DFT results

SbSe6IF6 in P2/c, No. 13
functional: r2SCAN+rVV10
electron effective mass along c: 0.44 m_e
m_e* along b: 4.2 m_e
effective mass of electrons normal to the (100) plane: 11 m_e

BaCaAsH in P63mc
functional: r2SCAN+rVV10
in-plane (ab) electron effective mass: 1.1 m_e
electron effective mass along c: 1.2 m_e

K2AgSnF8 in P-1, No. 2
functional: DFT-r2SCAN
effective mass of electrons at an angle of 7° to the crystallographic c axis: 44 m_e

KSCN in Pbcm
functional: DFT-r2SCAN
m_e* along b: 0.73 m_e
m_e* along a: 0.88 m_e
electron effective mass along c: 1.7 m_e